{"compound": "VNbW₂O₁₀", "space_group": "P4mm", "method": "r2SCAN", "lattice constant a [Å]": 6.846, "lattice constant c [Å]": 4.196}
{"compound": "RuAl₆", "space_group": "Cmcm", "system": "mercury on the aluminum site (Hg_Al) (site 3 of 3), site fraction 1/24", "method": "r2SCAN", "lattice constant a [Å]": 7.527, "lattice constant b [Å]": 6.573, "lattice constant c [Å]": 8.920, "mean distance from the doped site to its 11 nearest neighbours [Å]": 2.895, "change in volume per atom [%]": 1.546}
{"compound": "CsLi₂H₃O₃", "space_group": "P2₁/m", "system": "rubidium on the cesium site (Rb_Cs), site fraction 1/4", "method": "HSE06", "lattice constant a [Å]": 6.355, "lattice constant b [Å]": 5.269, "lattice constant c [Å]": 6.380, "mean distance from the doped site to its 28 nearest neighbours [Å]": 3.261, "change in volume per atom [%]": -2.934}
{"compound": "Rh2CoAl4", "space_group": "P4/mmm", "system": "Ir substituting for Rh (site 1 of 2), 1 in 8", "method": "r2SCAN", "lattice constant a [Å]": 4.153, "lattice constant c [Å]": 5.718, "mean distance from the doped site to its 8 nearest neighbours [Å]": 2.513, "change in volume per atom [%]": 0.195}
{"compound": "CdSnO3", "space_group": "Pnma", "system": "Ge substituting for Sn, 1 in 8", "method": "r2SCAN", "lattice constant a [Å]": 5.565, "lattice constant b [Å]": 7.851, "lattice constant c [Å]": 5.444, "mean distance from the doped site to its 6 nearest neighbours [Å]": 1.943, "change in volume per atom [%]": -1.862}
{"compound": "Sn₂Ge₃", "space_group": "C2", "system": "manganese on the tin site (Mn_Sn) (next to 2 Ge and 2 Sn), site fraction 1/12", "method": "r2SCAN", "lattice constant a [Å]": 13.35, "lattice constant b [Å]": 6.017, "lattice constant c [Å]": 9.479, "mean distance from the doped site to its 4 nearest neighbours [Å]": 2.604, "change in volume per atom [%]": -1.081}
{"compound": "K₂PdF₆", "space_group": "P-3m1", "system": "silver on the palladium site (Ag_Pd), site fraction 1/6", "method": "r2SCAN", "lattice constant a [Å]": 5.721, "lattice constant c [Å]": 4.616, "mean distance from the doped site to its 6 nearest neighbours [Å]": 1.978, "change in volume per atom [%]": 0.431}
{"compound": "Na₃HgF₆", "space_group": "R3", "system": "indium on the mercury site (In_Hg), site fraction 1/4", "method": "r2SCAN", "lattice constant a [Å]": 5.713, "lattice constant c [Å]": 15.02, "mean distance from the doped site to its 6 nearest neighbours [Å]": 2.089, "change in volume per atom [%]": -0.795}